With GGA-PBEsol, we obtain for V-doped polar orthorhombic (Pca2_1) ZrO$_{2}$ with V on 12.5% of the cation sites and compensating vacancies on 3.12% of the cation sites (stress-free, one quasi-random Zr27V4O64 cell) a ⟨ε^S⟩, static relative permittivity of 31.1, a static dielectric tensor component ε$_{11}$ at fixed strain, with 1 along the long axis a of 24.3, a static dielectric tensor component ε$_{22}$ at constant strain of 31.9 and a static relative permittivity ε$_{r}$ along the polar c-axis at constant strain of 37.1. Calculations on defective monoclinic Hf$_{0.5}$Zr$_{0.5}$O$_{2}$ (P21/c) containing non-charge-compensated O vacancies, 1.56% of O sites (clamped to the polar phase's (111) plane at +2% biaxial strain, in its own lowest orientation, one quasi-random Hf16Zr16O63 cell) with LDA (remark: not checked against measurements) yield a ⟨ε^S⟩, static relative permittivity of 19.7, an out-of-plane static permittivity at fixed strain, long axis about 55° and twofold axis about 55° from the film normal, with the normal inside the obtuse monoclinic angle of 20.3, an ε$_{∞}$ (mean) of 5.53, a lowest principal static κ at fixed strain of 16.5, an ε$_{2}$^S (static, ε$_{1}$^S ≤ ε$_{2}$^S ≤ ε$_{3}$^S, principal values) of 20.9 and a largest principal static ε$_{r}$ at constant strain of 21.8. With GGA-PBEsol, we obtain for Ti-doped monoclinic HfO$_{2}$ (P21/c) with 6.25% of cation sites substituted (clamped to the polar phase's (111) plane at -1% biaxial strain, in its own lowest orientation, one quasi-random Hf30Ti2O64 cell) (remark: not checked against measurements; the monoclinic phase is strongly distorted) a ⟨ε^S⟩, static relative permittivity of 23.4, a low-frequency clamped dielectric constant normal to the film, long axis at about 55° and twofold axis at about 55° to the normal, normal within its acute angle of 21.2, an ε$_{∞}$ (mean) of 5.06, a lowest principal static κ at fixed strain of 16.2, an ε$_{2}$^S (static, ε$_{1}$^S ≤ ε$_{2}$^S ≤ ε$_{3}$^S, principal values) of 22.8 and a largest principal static ε$_{r}$ at constant strain of 31.1. With r²SCAN, we obtain for tetragonal (P42/nmc) Hf0.5Zr0.5O2 with W on 12.5% of the cation sites and compensating vacancies on 6.25% of the cation sites (stress-free, one quasi-random Zr14Hf12W4O64 cell) (remark: the same calculation in r2SCAN+rVV10 missed its lab check; the tetragonal cell is distorted, and is tetragonal only on average) a ⟨ε^S⟩, static relative permittivity of 31.0, a lowest principal static κ at fixed strain of 27.5, an ε$_{2}$^S (static, ε$_{1}$^S ≤ ε$_{2}$^S ≤ ε$_{3}$^S, principal values) of 28.5 and a largest principal static ε$_{r}$ at constant strain of 36.9. Calculations on Nd-substituted m-phase Hf$_{0.5}$Zr$_{0.5}$O$_{2}$ (P21/c) with a Nd cation fraction of 12.5% and a compensating O-vacancy fraction of 3.12% (stress-free, one quasi-random Hf14Zr14Nd4O62 cell) with HSE yield a ⟨ε^S⟩, static relative permittivity of 18.7, a lowest principal static κ at fixed strain of 16.2, an ε$_{2}$^S (static, ε$_{1}$^S ≤ ε$_{2}$^S ≤ ε$_{3}$^S, principal values) of 19.1 and a largest principal static ε$_{r}$ at constant strain of 20.7. Calculations on rutile TiO2 with 1 In for Ti and 1 P for Ti in 8 formula units (lowest arrangement found, stress-free, space group Cm, the ideal rutile cell's axes a ≤ b, single domain at 0 K and fixed strain) with LDA (remark: the same calculation in r2SCAN+rVV10 missed its lab check; the cell is polar, so this may be a frozen ferroelectric's response; undoped rutile TiO2 comes out much too soft) yield an average static permittivity ⟨ε$_{s}$⟩ of 91.0, a static dielectric constant along a of 104, a static permittivity ε$_{b}$ of 104 and a static dielectric tensor component ε$_{cc}$ of 64.7. With r2SCAN+rVV10, we obtain for polar orthorhombic HfO$_{2}$ with Sn substituting for 6.25% of the cations ((111) film at -2% biaxial strain, one quasi-random Hf30Sn2O64 cell) (remark: not checked against measurements) a ⟨ε^S⟩, static relative permittivity of 19.6, an out-of-plane static relative permittivity of the film, strain-clamped of 20.9, an ε$_{∞}$ (mean) of 4.74, a static dielectric tensor component ε$_{11}$ at fixed strain, with 1 along the long axis a of 17.6, a static dielectric tensor component ε$_{22}$ at constant strain of 20.8 and a static relative permittivity ε$_{r}$ along the polar c-axis at constant strain of 20.6. With r2SCAN+rVV10, we obtain for P42/nmc tetragonal ZrO$_{2}$ containing 25% germanium on the metal sites (stress-free, one quasi-random Zr24Ge8O64 cell) (remark: this method missed its lab check; the tetragonal cell is distorted, and is tetragonal only on average) a ⟨ε^S⟩, static relative permittivity of 30.2, a lowest principal static κ at fixed strain of 18.0, an ε$_{2}$^S (static, ε$_{1}$^S ≤ ε$_{2}$^S ≤ ε$_{3}$^S, principal values) of 34.2 and a largest principal static ε$_{r}$ at constant strain of 38.4. Calculations on polar orthorhombic (Pca21) HfO2 with Sc on 12.5% of the cation sites and F on 6.25% of the anion sites (stress-free, one quasi-random Hf28Sc4O60F4 cell) with HSE yield a ⟨ε^S⟩, static relative permittivity of 19.8, a static dielectric tensor component ε$_{11}$ at fixed strain, with 1 along the long axis a of 17.8, a static dielectric tensor component ε$_{22}$ at constant strain of 20.5 and a static relative permittivity ε$_{r}$ along the polar c-axis at constant strain of 21.3. With GGA-PBEsol, we obtain for tetragonal (P42/nmc) HfO2 with uncompensated vacancies on 1.56% of the O sites (clamped to the polar phase's (111) plane at +2% biaxial strain, in its own lowest orientation, Hf32O63 cell) (remark: the same calculation in r2SCAN+rVV10 missed its lab check; the tetragonal cell is distorted, and is tetragonal only on average) a ⟨ε^S⟩, static relative permittivity of 34.0, a static ε^S$_{33}$ in the film frame, fourfold axis at ~55° to the film normal of 27.1, a lowest principal static κ at fixed strain of 18.5, an ε$_{2}$^S (static, ε$_{1}$^S ≤ ε$_{2}$^S ≤ ε$_{3}$^S, principal values) of 31.1 and a largest principal static ε$_{r}$ at constant strain of 52.4. Calculations on tungsten-doped tetragonal Hf$_{0.5}$Zr$_{0.5}$O$_{2}$ (P42/nmc), 6.25% of cation sites occupied by W, with compensating vacancies on 3.12% of cation sites (stress-free, one quasi-random Zr15Hf14W2O64 cell) with HSE (remark: the same calculation in r2SCAN+rVV10 missed its lab check; the tetragonal cell is distorted, and is tetragonal only on average) yield a ⟨ε^S⟩, static relative permittivity of 33.3, a lowest principal static κ at fixed strain of 22.5, an ε$_{2}$^S (static, ε$_{1}$^S ≤ ε$_{2}$^S ≤ ε$_{3}$^S, principal values) of 35.5 and a largest principal static ε$_{r}$ at constant strain of 42.1. With LDA, we obtain for polar orthorhombic Hf$_{0.5}$Zr$_{0.5}$O$_{2}$ (space group 29) with cation-site Mg at 3.12% and compensating O vacancies on 1.56% of the O sublattice ((111) film at -2% biaxial strain, one quasi-random Zr16Hf15MgO63 cell) (remark: not checked against measurements) a ⟨ε^S⟩, static relative permittivity of 22.1, an out-of-plane static relative permittivity of the film, strain-clamped of 23.3, an ε$_{∞}$ (mean) of 5.26, a static dielectric tensor component ε$_{11}$ at fixed strain, with 1 along the long axis a of 19.0, a static dielectric tensor component ε$_{22}$ at constant strain of 23.2 and a static relative permittivity ε$_{r}$ along the polar c-axis at constant strain of 24.0. With r2SCAN+rVV10, we obtain for Hf$_{0.5}$Zr$_{0.5}$O$_{2}$ in the tetragonal P42/nmc structure with Al replacing 12.5% of the cations, charge-balanced by vacancies on 3.12% of the O sites (clamped to the polar phase's (111) plane at +2% biaxial strain, in its own lowest orientation, one quasi-random Hf14Zr14Al4O62 cell) (remark: this method missed its lab check; the tetragonal cell is distorted, and is tetragonal only on average) a ⟨ε^S⟩, static relative permittivity of 27.4, a static ε^S$_{33}$ in the film frame, fourfold axis at ~55° to the film normal of 23.0, a lowest principal static κ at fixed strain of 19.8, an ε$_{2}$^S (static, ε$_{1}$^S ≤ ε$_{2}$^S ≤ ε$_{3}$^S, principal values) of 28.7 and a largest principal static ε$_{r}$ at constant strain of 33.7. Calculations on rutile TiO2 with 1 Er for Ti and 1 interstitial H in 8 formula units (lowest arrangement found, stress-free, space group P1, the ideal rutile cell's axes a ≤ b, single domain at 0 K and fixed strain) with GGA-PBEsol (remark: the same calculation in r2SCAN+rVV10 missed its lab check; the cell is polar, so this may be a frozen ferroelectric's response; undoped rutile TiO2 comes out much too soft) yield an average static permittivity ⟨ε$_{s}$⟩ of 72.8, a static dielectric constant along a of 65.5, a static permittivity ε$_{b}$ of 72.0 and a static dielectric tensor component ε$_{cc}$ of 81.1. Calculations on rutile TiO2 ((110) film strained 25% of the way to the lattice of RuO2, space group Cmmm, the ideal rutile cell's axes a ≤ b, single domain at 0 K and fixed strain) with r2SCAN+rVV10 with PBEsol's Born charges and ε∞ (remark: this method missed its lab check; functionals disagree on whether it's polar; its symmetry isn't settled; undoped rutile TiO2 comes out much too soft) yield an average static permittivity ⟨ε$_{s}$⟩ of 640, a zero-frequency dielectric constant for E ⊥ film plane of 442, a static dielectric constant along a of 370, a static permittivity ε$_{b}$ of 370 and a static dielectric tensor component ε$_{cc}$ of 1190. Calculations on Lu-substituted m-phase Hf$_{0.5}$Zr$_{0.5}$O$_{2}$ (P21/c) with a Lu cation fraction of 12.5% and a compensating O-vacancy fraction of 3.12% (stress-free, one quasi-random Hf14Zr14Lu4O62 cell) with HSE yield a ⟨ε^S⟩, static relative permittivity of 17.3, a lowest principal static κ at fixed strain of 14.9, an ε$_{2}$^S (static, ε$_{1}$^S ≤ ε$_{2}$^S ≤ ε$_{3}$^S, principal values) of 17.7 and a largest principal static ε$_{r}$ at constant strain of 19.2. With r2SCAN+rVV10, we obtain for polar orthorhombic Hf$_{0.5}$Zr$_{0.5}$O$_{2}$ (space group 29) with cation-site Mg at 6.25% and compensating O vacancies on 3.12% of the O sublattice ((001) film at +2% biaxial strain, one quasi-random Hf15Zr15Mg2O62 cell) (remark: not checked against measurements) a ⟨ε^S⟩, static relative permittivity of 25.0, an out-of-plane static relative permittivity of the film, strain-clamped of 27.0, an ε$_{∞}$ (mean) of 4.74, a static dielectric tensor component ε$_{11}$ at fixed strain, with 1 along the long axis a of 20.9, a static dielectric tensor component ε$_{22}$ at constant strain of 27.2 and a static relative permittivity ε$_{r}$ along the polar c-axis at constant strain of 27.0. Calculations on monoclinic (P21/c) ZrO2 with Sm on 6.25% of the cation sites and compensating vacancies on 1.56% of the O sites (stress-free, one quasi-random Zr30Sm2O63 cell) with r2SCAN+rVV10 yield a ⟨ε^S⟩, static relative permittivity of 19.6, a lowest principal static κ at fixed strain of 16.5, an ε$_{2}$^S (static, ε$_{1}$^S ≤ ε$_{2}$^S ≤ ε$_{3}$^S, principal values) of 20.3 and a largest principal static ε$_{r}$ at constant strain of 22.0. With GGA-PBEsol, we obtain for polar orthorhombic ZrO$_{2}$ (space group 29) with cation-site Sc at 18.8% and compensating O vacancies on 4.69% of the O sublattice (stress-free, one quasi-random Zr26Sc6O61 cell) (remark: a more distorted form of the stress-free polar phase is lower) a ⟨ε^S⟩, static relative permittivity of 29.3, a static dielectric tensor component ε$_{11}$ at fixed strain, with 1 along the long axis a of 23.1, a static dielectric tensor component ε$_{22}$ at constant strain of 28.5 and a static relative permittivity ε$_{r}$ along the polar c-axis at constant strain of 36.2. Calculations on monoclinic (P21/c) ZrO2 with Ti on 6.25% of the cation sites (clamped to the polar phase's (111) plane at 0% biaxial strain, in its own lowest orientation, one quasi-random Zr30Ti2O64 cell) with r²SCAN (remark: not checked against measurements; the monoclinic phase is strongly distorted) yield a ⟨ε^S⟩, static relative permittivity of 27.8, a low-frequency clamped dielectric constant normal to the film, long axis at about 55° and twofold axis at about 55° to the normal, normal within its acute angle of 23.4, an ε$_{∞}$ (mean) of 4.93, a lowest principal static κ at fixed strain of 18.0, an ε$_{2}$^S (static, ε$_{1}$^S ≤ ε$_{2}$^S ≤ ε$_{3}$^S, principal values) of 26.8 and a largest principal static ε$_{r}$ at constant strain of 38.7. Calculations on polar orthorhombic (Pca21) ZrO2 with Ce on 6.25% of the cation sites ((001) film at +2% biaxial strain, one quasi-random Zr30Ce2O64 cell) with LDA (remark: not checked against measurements) yield a ⟨ε^S⟩, static relative permittivity of 28.1, an out-of-plane static relative permittivity of the film, strain-clamped of 29.1, an ε$_{∞}$ (mean) of 5.67, a static dielectric tensor component ε$_{11}$ at fixed strain, with 1 along the long axis a of 23.8, a static dielectric tensor component ε$_{22}$ at constant strain of 31.4 and a static relative permittivity ε$_{r}$ along the polar c-axis at constant strain of 29.1. Calculations on rutile TiO2 with 1 Mg for Ti and 1 O vacancy in 12 formula units (lowest arrangement found, stress-free, space group Pm, the ideal rutile cell's axes a ≤ b, single domain at 0 K and fixed strain) with LDA (remark: the same calculation in r2SCAN+rVV10 missed its lab check; the cell is polar, so this may be a frozen ferroelectric's response; undoped rutile TiO2 comes out much too soft) yield an average static permittivity ⟨ε$_{s}$⟩ of 154, a static dielectric constant along a of 103, a static permittivity ε$_{b}$ of 103 and a static dielectric tensor component ε$_{cc}$ of 258. With HSE, we obtain for P21/c-phase HfO$_{2}$ with 3.12% of cation sites Y, 3.12% of cation sites Gd and 1.56% of O sites vacant to compensate charge (stress-free, one quasi-random Hf30YGdO63 cell) a ⟨ε^S⟩, static relative permittivity of 17.0, a lowest principal static κ at fixed strain of 14.5, an ε$_{2}$^S (static, ε$_{1}$^S ≤ ε$_{2}$^S ≤ ε$_{3}$^S, principal values) of 17.5 and a largest principal static ε$_{r}$ at constant strain of 18.8. With r²SCAN, we obtain for Ca-substituted m-phase HfO$_{2}$ (P21/c) with a Ca cation fraction of 6.25% and a compensating O-vacancy fraction of 3.12% (clamped to the polar phase's (001) plane at 0% biaxial strain, in its own lowest orientation, one quasi-random Hf30Ca2O62 cell) (remark: not checked against measurements) a ⟨ε^S⟩, static relative permittivity of 17.3, a clamped out-of-plane static dielectric constant with the long axis normal to the film and the 2-fold axis in-plane of 15.1, an ε$_{∞}$ (mean) of 4.45, a lowest principal static κ at fixed strain of 14.7, an ε$_{2}$^S (static, ε$_{1}$^S ≤ ε$_{2}$^S ≤ ε$_{3}$^S, principal values) of 18.2 and a largest principal static ε$_{r}$ at constant strain of 18.9.